Computed values

* layered hexagonal AlN (P63/mmc), neutral Li interstitial, 32-atom cell, N-rich: DFT-PBE ΔE<sub>f</sub> 4.24 eV
* Sn<sub>3</sub>SiGe<sub>4</sub> (No. 8), V<sub>Sn</sub><sup>×</sup> (site 3 of 3), 32-atom supercell, elemental reference states: PET-OMat-S (machine-learned potential) ΔE<sub>f</sub> 1.64 eV